Calculated properties

Within r2SCAN+rVV10, UGeTe4 [Cmc21] is found to have an exfoliation energy per unit area of 26.32 meV Å⁻². Within r2SCAN+D4, rhombohedral Ga<sub>2</sub>Se<sub>3</sub> [R-3m] is found to have an exfoliation energy per unit area of 17.6 meV Å⁻² and an exfoliation energy without dispersion correction of 3.74 meV Å⁻². Within r2SCAN+rVV10, orthorhombic USnTe<sub>4</sub> [Imm2] is found to have an exfoliation energy per unit area of 24.74 meV Å⁻². Within r2SCAN+rVV10, monoclinic GeSeS [P2<sub>1</sub>/c] is found to have an exfoliation energy per unit area of 15.7 meV Å⁻². Within r2SCAN+rVV10, monoclinic TiS<sub>3</sub> [P2<sub>1</sub>/m] is found to have an exfoliation energy per unit area of 22.2 meV Å⁻² and an exfoliation energy without dispersion correction of 5.19 meV Å⁻². orthorhombic TaTe<sub>3</sub> [Cmcm] was studied in r2SCAN+D4, where its exfoliation energy per unit area equals 23.43 meV Å⁻². Within r2SCAN+rVV10, AlCl₃ [C2/m] is found to have an exfoliation energy per unit area of 12.1 meV Å⁻². monoclinic SrBi<sub>2</sub>O<sub>4</sub> [C2/m] was studied in r2SCAN+rVV10, where its exfoliation energy per unit area equals 21.7 meV Å⁻². orthorhombic BN [Fmm2] was studied in r2SCAN+D3, where its exfoliation energy per unit area equals 21.5 meV Å⁻². Within r2SCAN+D4, rhombohedral Y<sub>2</sub>Se<sub>3</sub> [R-3m] is found to have an exfoliation energy per unit area of 11.8 meV Å⁻² and an exfoliation energy without dispersion correction of 3.33 meV Å⁻². triclinic Si<sub>2</sub>Te [P-1] was studied in r2SCAN+U+rVV10, where its exfoliation energy per unit area equals 23.9 meV Å⁻² and its exfoliation energy without dispersion correction equals 8.39 meV Å⁻². rhombohedral BiSbTe<sub>3</sub> [R3m] was studied in r2SCAN+rVV10, where its exfoliation energy per unit area equals 19.7 meV Å⁻², its depth of the highest occupied state below the vacuum level in an isolated layer equals 5.299 eV, its isolated-layer net areal moment density m/A equals 0 μB per nm², its calculated difference between the minimum direct gap and the fundamental band gap of the freestanding monolayer equals 0.17 eV and its calculated bulk-to-monolayer band-gap widening equals 0.53 eV. monoclinic InSbSe [C2/m] was studied in r2SCAN+rVV10, where its exfoliation energy per unit area equals 18.7 meV Å⁻² and its exfoliation energy without dispersion correction equals 4.48 meV Å⁻². monoclinic Sb<sub>3</sub>AsTe<sub>6</sub> [Cm] was studied in r2SCAN+D4, where its exfoliation energy per unit area equals 16.8 meV Å⁻², its depth of the highest occupied state below the vacuum level in an isolated layer equals 4.91 eV, its isolated-layer net areal moment density m/A equals 0 μB per nm², its calculated difference between the minimum direct gap and the fundamental band gap of the freestanding monolayer equals 0.20 eV and its calculated bulk-to-monolayer band-gap widening equals 0.27 eV. rhombohedral YIn<sub>2</sub>Se<sub>4</sub> [R-3m] was studied in r2SCAN+rVV10, where its exfoliation energy per unit area equals 18.7 meV Å⁻² and its exfoliation energy without dispersion correction equals 5.1 meV Å⁻². Within r2SCAN+rVV10, rhombohedral Bi<sub>2</sub>Te<sub>3</sub> [R-3m] is found to have an exfoliation energy per unit area of 19.1 meV Å⁻². Tl2Mg2S5 [P-3m1] was studied in r2SCAN+rVV10, where its exfoliation energy per unit area equals 17.3 meV Å⁻² and its exfoliation energy without dispersion correction equals 3.47 meV Å⁻². Within r2SCAN+rVV10, hexagonal Ta<sub>2</sub>MoS<sub>6</sub> [P6<sub>3</sub>/m] is found to have an exfoliation energy per unit area of 23.5 meV Å⁻² and an exfoliation energy without dispersion correction of 4.44 meV Å⁻². monoclinic Fe<sub>2</sub>Nb<sub>5</sub>VSe<sub>20</sub> [Pm] was studied in r2SCAN+rVV10, where its exfoliation energy per unit area equals 24.0 meV Å⁻² and its exfoliation energy without dispersion correction equals 5.56 meV Å⁻². Within r2SCAN+rVV10, Pd2Se3 [Pmmn] is found to have an exfoliation energy per unit area of 19.38 meV Å⁻². trigonal WSeS [P-3m1] was studied in optB88-vdW, where its exfoliation energy per unit area equals 24.8 meV Å⁻². tetragonal CdMoTeO<sub>6</sub> [P-42<sub>1</sub>m] was studied in r2SCAN+U+rVV10, where its exfoliation energy per unit area equals 34.7 meV Å⁻² and its exfoliation energy without dispersion correction equals 16.33 meV Å⁻². 2H-VSe<sub>2</sub> [P6<sub>3</sub>/mmc] was studied in r2SCAN+rVV10, where its exfoliation energy per unit area equals 21.39 meV Å⁻². orthorhombic ThGeTe<sub>4</sub> [Cmc2<sub>1</sub>] was studied in r2SCAN+rVV10, where its exfoliation energy per unit area equals 22.33 meV Å⁻².